Calculated properties

HSE06 predicts that tetragonal LuCoBN (space group P4/nmm) (fixed YCoBN cell) has a calculated electronic band gap of 0.00 eV.
MACE-MPA-0 (machine-learned potential) gives monoclinic ordered PbZnS<sub>1.5</sub>Te<sub>0.5</sub> (space group Pm) a heat of formation of -0.53 eV per atom.
HSE06 predicts that rhombohedral Sn<sub>3</sub>Te<sub>2</sub>Se (space group R32) has a wavenumber of the lowest-lying optical phonon at the Brillouin zone centre (negative if imaginary) of -102.5 cm-1.
MS0 gives tetragonal Rb<sub>2</sub>LiOCl (space group P4/mmm) a heat of formation of -1.67 eV per atom.
r2SCAN gives tetragonal Ag<sub>2</sub>CdVTe<sub>4</sub> (space group I-42m) (-0.5% axial strain in the [001] direction) (remark: without LO-TO splitting) a maximum zone-center phonon frequency (no LO-TO splitting) of 262 cm-1.
TM gives Sn3Zn2SeSTe3 (space group Cm) (remark: doubtful: it includes the strain energy of another functional's geometry) a heat of formation of -0.29 eV per atom.
PET-OMat-S (machine-learned potential) gives trigonal K<sub>2</sub>AlO<sub>2</sub>F (space group P-3m1) a stiffness matrix element C44 of 48.44 GPa, a Poisson's ratio (Voigt–Reuss–Hill average) of 0.279, a longitudinal sound speed in the polycrystalline material of 6.719 km s⁻¹, a transverse sound velocity v<sub>t</sub> of the polycrystalline aggregate of 3.718 km s⁻¹ and a Debye temperature Θ<sub>D</sub> from the average sound velocity of 521.2 K.
MS-B86bl predicts that tetragonal Nb<sub>3</sub>TiRh<sub>2</sub> (space group P4mm) (fixed Hf<sub>3</sub>TiRh<sub>2</sub> cell) has an electronic DOS in a window of about ±0.2 eV centered on the Fermi energy of 1.161 states/eV per atom.